{"compound": "hafnon (HfSiO4)", "system": "Y(Hf)–Si(Hf) complex, charge -2, spin 1/2, about C1 symmetry, nucleus: O with 2 Si at 1.65 to 1.75 Å and 1 Hf at 2.31 Å, 1.75 Å from the atom with the most spin", "method": "HSE06 hybrid DFT", "principal ¹⁷O hyperfine value (smallest in size) [MHz]": -66.2, "principal ¹⁷O hyperfine value (middle in size) [MHz]": -66.4, "principal ¹⁷O hyperfine value (largest in size) [MHz]": -88.4, "core-polarization part of the isotropic ¹⁷O hyperfine coupling [MHz]": 4.51}
{"compound": "theta-Al2O3", "system": "Mg(Al)–Mg(Al) complex, charge +1, spin 3/2, on the Al site with 4 O at a mean 1.77 Å and the Al site with 6 O at a mean 1.93 Å, about C1 symmetry, nucleus: O with 2 Al at 1.82 to 1.92 Å and 1 Mg at 1.93 Å, 2.97 Å from the atom with the most spin", "method": "HSE06 hybrid DFT", "principal ¹⁷O hyperfine value (smallest in size) [MHz]": 12.1, "principal ¹⁷O hyperfine value (middle in size) [MHz]": 12.4, "principal ¹⁷O hyperfine value (largest in size) [MHz]": -88.0, "core-polarization part of the isotropic ¹⁷O hyperfine coupling [MHz]": 28.1}
{"compound": "tetragonal GeO2", "system": "Fe(Ge), charge 0, spin 1, about D2h symmetry, nucleus: O with 3 Ge at 1.88 to 1.91 Å, 3.93 Å from the atom with the most spin, mean of 8 alike", "method": "HSE06 hybrid DFT", "principal ¹⁷O hyperfine value (smallest in size) [MHz]": -0.11, "principal ¹⁷O hyperfine value (middle in size) [MHz]": -0.14, "principal ¹⁷O hyperfine value (largest in size) [MHz]": -1.06, "core-polarization part of the isotropic ¹⁷O hyperfine coupling [MHz]": 0.11}
{"compound": "ZrHfO4", "space_group": "Pc", "system": "Ag(Hf), polar orthorhombic phase, Hf and Zr in alternate (001) planes, charge -2, spin 1/2, about C1 symmetry, nucleus: O with 1 Hf at 2.12 Å, 2 Zr at 2.14 to 2.21 Å and 1 Ag at 2.28 Å, 2.28 Å from the atom with the most spin", "method": "HSE06 hybrid DFT", "principal ¹⁷O hyperfine value (smallest in size) [MHz]": -22.9, "principal ¹⁷O hyperfine value (middle in size) [MHz]": -23.0, "principal ¹⁷O hyperfine value (largest in size) [MHz]": -70.6, "core-polarization part of the isotropic ¹⁷O hyperfine coupling [MHz]": 13.1}
{"compound": "baddeleyite-type HfO2", "system": "Lu(Hf)–Al(Hf) complex, charge -1, spin 1/2, about C1 symmetry, nucleus: O with 3 Hf at 2.04 to 2.13 Å, 4.92 Å from the atom with the most spin", "method": "HSE06 hybrid DFT", "remark": "this charge is never the stable one", "principal ¹⁷O hyperfine value (smallest in size) [MHz]": -0.42, "principal ¹⁷O hyperfine value (middle in size) [MHz]": -0.52, "principal ¹⁷O hyperfine value (largest in size) [MHz]": -7.20, "core-polarization part of the isotropic ¹⁷O hyperfine coupling [MHz]": 1.71}
{"compound": "rutile TiO2", "space_group": "P42/mnm", "system": "Ga on Ti's site next to a vacancy of O, charge +2, spin 1/2, about C1 symmetry, nucleus: O with 2 Ti at 1.90 to 2.01 Å and 1 Ga at 1.95 Å, 2.68 Å from the atom with the most spin", "method": "HSE06 hybrid DFT", "principal ¹⁷O hyperfine value (smallest in size) [MHz]": 0.04, "principal ¹⁷O hyperfine value (middle in size) [MHz]": -0.23, "principal ¹⁷O hyperfine value (largest in size) [MHz]": -10.8, "core-polarization part of the isotropic ¹⁷O hyperfine coupling [MHz]": 2.62}
{"compound": "hexagonal La2O3", "space_group": "P-3m1", "system": "O(i)–Hf(La) complex, charge 0, spin 1/2, about Cs symmetry, nucleus: O with 1 Hf at 2.02 Å, 1 O at 2.13 Å and 2 La at 2.47 Å, part of the defect, 2.13 Å from the atom with the most spin", "method": "HSE06 hybrid DFT", "remark": "this charge is never the stable one", "principal ¹⁷O hyperfine value (smallest in size) [MHz]": -3.60, "principal ¹⁷O hyperfine value (middle in size) [MHz]": -4.94, "principal ¹⁷O hyperfine value (largest in size) [MHz]": -225, "core-polarization part of the isotropic ¹⁷O hyperfine coupling [MHz]": 63.3}
{"compound": "monoclinic ZrO2", "space_group": "P21/c", "system": "Ta(Zr)–N(O) complex, charge +1, spin 1/2, on the O site with 3 Zr at a mean 2.09 Å, about C1 symmetry, nucleus: O with 3 Zr at 2.06 to 2.15 Å, 2.82 Å from the atom with the most spin", "method": "HSE06 hybrid DFT", "remark": "this charge is never the stable one", "principal ¹⁷O hyperfine value (smallest in size) [MHz]": -1.36, "principal ¹⁷O hyperfine value (middle in size) [MHz]": -1.55, "principal ¹⁷O hyperfine value (largest in size) [MHz]": -12.9, "core-polarization part of the isotropic ¹⁷O hyperfine coupling [MHz]": 3.02}